Computed values

the gas-phase ion-pair formation e⁻ + MgH(NH2) → MgH⁺ + NH2⁻ + e⁻; r²SCAN-D4//ωB97X-D3(BJ) (remark: not checked against measurements); thermodynamic threshold (T = 0 K): 9.93 eV
amorphous indium gallium zinc oxide (In:Ga:Zn = 2:2:1 in atomic ratio) with interstitial hydrogen, hydroxyl O bridging two Zn at 2.09 and 2.18 Å and one In at 2.16 Å, 2.03 Å between H and the next-closest O, defect in the +1 state; r²SCAN (remark: a learned potential made the glass; this method's wavenumbers just missed their lab check); harmonic vibrational frequency of the O-H stretch: 3510 cm⁻¹; O–H bond length: 0.977 Å; net atomic charge of H from Bader analysis: 0.58 e
Σ3 [11̄0] symmetric tilt GB with (111) boundary plane in fcc Al; r²SCAN; distance from the centre of the largest interstitial void to the nearest atomic nucleus: 2.00 Å
vapor-phase W(CO)₅(NH₃) splitting into neutral W(CO)₄(NH₃) and CO fragments; ωB97M-V//ωB97X-D3(BJ) (remark: not checked against measurements); D_0: 1.70 eV
the gas-phase dissociation CuCp(PMe3) → CuCp + PMe3; r²SCAN-D4//ωB97X-D3(BJ) (remark: not checked against measurements); D_0: 2.65 eV
gaseous MgCp(NHMe)⁻, doublet, anion of: (cyclopentadienyl)(methylamido)magnesium; ωB97X-D3(BJ) (remark: the ion is at best metastable); net atomic charge of magnesium in the Hirshfeld scheme: 0.07 e; cyclopentadienyl Hirshfeld charge q(Cp): -0.56 e; Hirshfeld charge on the methylamido ligand: -0.50 e; Hirshfeld spin on Mg: 0.75; Hirshfeld spin population on the Cp ligand: 0.16; Hirshfeld spin population on the methylamido ligand: 0.08
Ca-Sn co-doped wurtzite AlN with 16.7% Ca and 16.7% Sn on the cation sites, 0 GPa, Al₃₂Ca₈Sn₈N₄₈ quasirandom supercell, single configuration, one polar domain; r²SCAN+rVV10 (remark: this method missed its lab check); piezo coefficient d33: 8.1 pm/V; piezo coefficient d31: -3.7 pm/V; piezo coefficient d15: -4.8 pm/V; film piezoelectric modulus d33,f under substrate clamping, along c: 5.24 pm/V
zincblende aluminium arsenide (space group F4̄3m), Cl at the As position, +2 charge state, excluding phonon scattering by free carriers; PBEsol (partly with r²SCAN force constants) + T-matrix and Boltzmann transport (remark: the same calculation in r2SCAN missed its lab check on dopants that give free carriers; the defect's scattering is probably a little low; rough, as an atom is too loosely held to be harmonic); κ_L at 300 K with 1 × 10¹⁷ defects/cm³: 69.8 W/m·K; lattice thermal conductivity (LTC) with 1 × 10^18 defects/cm^3 at T = 300 K: 65.2 W/m·K; phonon thermal conductivity at 300 K and a defect density of 1 × 10¹⁹ cm⁻³: 47.0 W/m·K; κ_L at 300 K with 1 × 10²⁰ defects/cm³: 17.4 W/m·K; k_L (300 K, defect conc. 1e21 cm⁻³): 3.35 W/m·K